First-principles data

Formula	System	Method	Remark	Layer-9-to-layer-3 segregation energy, inter-row position, negative values favour segregation [eV]	ΔE(9→3) under a dimer row, negative when favorable [eV]	Segregation energy from the ninth to the fourth atomic layer (between the dimer rows), negative if favourable [eV]	E_seg(9→4), site below a dimer row, negative = favourable [eV]	Segregation energy from layer 9 to layer 6, negative if favorable [eV]
H-covered diamond(001)-2×1	neutral As atom on C's site, 1.01 nm² cell	HSE06-D3(BJ)//r²SCAN+rVV10	r2SCAN+rVV10 missed its lab check; a carrier lies partly on the slab's underside; its electronic state is in doubt; may include the trapping of the dopant's carrier	-2.22	0.37	-1.29	0.76	-0.06